InRu2Nb (I4/mmm)
functional: HSE12s
remark: doubtful
calculated energy gap: 0.29 eV

CrAuS2 (R-3m), (10-10) in-plane biaxial strain of -1%
functional: r2SCAN50
calculated energy gap: 4.56 eV

MgBa2Sb2 (Cmc21), in the Ba2MgBi2 lattice
functional: PBEsol
calculated energy gap: 0.70 eV

CdZn3Cu2Ru2 (Fmmm), (001) in-plane biaxial strain of +2%
functional: HSE06
calculated energy gap: 0.00 eV

ordered MgS0.6Se0.4 (Cm), (001) in-plane biaxial strain of +2.4%
functional: LDA
calculated energy gap: 2.78 eV

ordered Ge0.25Si0.75 (Pmm2)
functional: HISS
calculated energy gap: 0.99 eV

GaAl3N3As (Amm2), on the lattice of GaAl3N3P
functional: HSE06
calculated energy gap: 0.00 eV

CoNiTa (P63/mmc), in the TaIrCo lattice
functional: LDA
calculated energy gap: 0.00 eV